r2SCAN run on FeCo₂Si₃ [#62] finished: density = 6.16 g/cm³, energy above competing phases = 98 meV/atom, cohesive energy = 5.01 eV/atom, states at Fermi level = 0.32 per eV per atom
r2SCAN run on Lu₂O₂(CN₂) [#164] finished: density = 7.65 g/cm³, energy above competing phases = -46 meV/atom, cohesive energy = 6.87 eV/atom
r2SCAN+rVV10 run on RaPb₂TeSe₂ [#164] finished: density = 7.54 g/cm³, energy above competing phases = 24 meV/atom, cohesive energy = 3.74 eV/atom
r2SCAN run on NiTh₅O₈ [#164] finished: density = 9.93 g/cm³, energy above competing phases = 105 meV/atom, cohesive energy = 7.62 eV/atom, states at Fermi level = 0.20 per eV per atom
r2SCAN run on LiMnTa2O6 [R3] finished: density = 7.79 g/cm³, energy above competing phases = 98 meV/atom, cohesive energy = 6.45 eV/atom, states at Fermi level = 0.22 per eV per atom
r2SCAN+rVV10 run on AgGa₅Se₈ [#1] finished: density = 5.30 g/cm³, energy above competing phases = 11 meV/atom, cohesive energy = 3.48 eV/atom
r2SCAN run on BiAl₂SbO₆ [#81] finished: density = 6.33 g/cm³, cohesive energy = 5.21 eV/atom
r2SCAN run on Li₂CdGeO₄ [#121] finished: density = 4.79 g/cm³, energy above competing phases = 12 meV/atom, cohesive energy = 4.36 eV/atom